Computed values

| formula | space group | functional | result |
|---|---|---|---|
| AuFe₄Nb | F4̄3m | r²SCAN | volume-normalised absorption cross-section of a small spherical particle in water over 400–700 nm 13 μm²/μm³; volume-normalised absorption cross-section of a small spherical particle in water over 700–1350 nm 3.8 μm²/μm³ |
| Ba₂O₆PaY | C2/m | r²SCAN | 11 component of the elastic stiffness tensor in Voigt notation 210 GPa; 12 component of the elastic stiffness tensor in Voigt notation 74.4 GPa; 13 component of the elastic stiffness tensor in Voigt notation 93.7 GPa; 22 component of the elastic stiffness tensor in Voigt notation 200 GPa; 23 component of the elastic stiffness tensor in Voigt notation 84.1 GPa; 33 component of the elastic stiffness tensor in Voigt notation 215 GPa |